Calculated properties

r2SCAN meta-GGA predicts that trigonal Np₂PbRb₃O₉ [P-3m1] has a magnetization M of 0.00 μB/atom.

r2SCAN+rVV10 gives triclinic C₁₇H₁₅BrN₂O₃ [P-1] a me* (DOS) of 8.2 m₀, an electron effective density of states (Nc) at 300 K of 5.9e+20 cm^-3, an energy offset of the second conduction band from the first of 0.04 eV, a hole effective mass mp* of 6.1 m₀, a valence-band density-of-states effective mass of 8.7 m₀ and a Nv at 300 K of 6.4e+20 cm^-3.